Within r²SCAN, MgV2O4 (space group I41/amd) is found to have a computed bandgap energy of 0.67 eV.